Simulation summary

(010)-oriented Rb₂NiS₂ surface [Immm], 10.7 Å thick layer by r²SCAN → VBM depth below vacuum 3.5 eV
(11-20)-oriented Li₂HCl surface [R-3m], 11.6 Å thick layer by r²SCAN (remark: doubtful) → distance between the top and bottom atomic planes of the slab 10.81 Å, shortest interatomic distance d_min 1.931 Å